Computed values

Crystal & Space group & Method & Heat of formation [eV atom⁻¹] \\
\hline
Y6ZnGe2S14 & No. 143 & HSE06 & -1.69 \\